We ran r2SCAN on Al2O8P2 (space group C2/c) and found that its E_form is -2.77 eV/atom. In the lab, AlPO4 (phase not stated) shows a formation enthalpy of -1733.8 kJ/mol (single crystal, 298 K).

When Co9LaSi4 (space group I4/mcm) is calculated with r2SCAN, the spin-spiral energy gain over the lowest collinear state is 0.0 meV per magnetic atom, the spin-spiral turn angle between the closest neighbors that turn, measured from collinear alignment is 0.00 degrees and the spin rotation per unit length along the spiral propagation direction is 0 ° per nm.

When GePb3Sn2Te6 (space group P-3m1) is calculated with r²SCAN+rVV10, the net magnetization is 0.00 Bohr magnetons per atom.

We ran r2SCAN on GaLaO6Y2 (space group Ibca) and found that its calculated min. direct gap is 3.90 eV.

We ran r²SCAN+rVV10 on Ga2Mg2N5P (space group Pna2_1) and found that its E_form is -0.99 eV/atom.

When CoFe3Ta2 (space group R-3m) is calculated with r2SCAN, the G-modulus is 83 GPa and the Young's modulus is 220 GPa.

When Ca2H6Ni (space group I4/mmm) is calculated with r2SCAN, the net magnetization is 0.00 Bohr magnetons per atom.

We ran r2SCAN on PdAu (space group I41/amd) and found that its average volume per atom is 16.2 A^3/atom.